1. La4Y2O9 (C2/m): r2SCANh volume 15.9 Å^3/atom